Crystal & Symmetry & System & Functional & Remark & Result \\
\hline
HfB2 & P6/mmm & vacancy-assisted Be migration, on Hf's site, paired with a vacancy of Hf, rich limits set by the pure elements or spontaneous vacancies, ignoring other compounds & RPBE on r2SCAN geometries & the same calculation in r2SCAN missed its lab check; may not be converged with the cell's size; diffusion in real samples may be far faster & Hf-rich activation energy for diffusion via equilibrium vacancies 8.78 eV; B-rich activation energy for diffusion via equilibrium vacancies 5.85 eV \\
substitutional W on an Ga site near the amorphous HfO2/amorphous InGa3Zn2O8 interface & - & 0.9 Å into the amorphous InGa3Zn2O8 from interface 2, at a site bonded to 4 O & r2SCAN meta-GGA & one site in one model; one charge is only metastable; the glass itself may hold the carrier & defect level (+1/0) above E_V of a-InGa3Zn2O8 2.43 eV \\
Au & Fm-3m & N_i migration & r2SCAN+rVV10 + harmonic transition-state theory on rescaled r2SCAN geometries and vibrations & the same calculation in r2SCAN missed its lab check on diffusivities & log₁₀ D (D in m²/s) at 100 °C -15.3; log₁₀ D (D in m²/s) at 400 °C -11.3; log₁₀ D (D in m²/s) at 800 °C -9.4; apparent activation energy of the diffusion coefficient at 400 °C 0.68 eV; log10 D_0 (D_0 in m²/s, T = 400 °C) -6.2 \\
B migration along the Ti-terminated Ir(111)/TiN(111) coincidence interface & - & matched at 16:13 surface cells, rotated by 13.9°, TiN strained by 0.8% and 0.8% & r2SCAN meta-GGA & this method missed its lab check; an idealized interface & ΔE_sub of B relative to the most stable B state there 0.92 eV; interstitial B energy relative to the most stable B site there 0.00 eV \\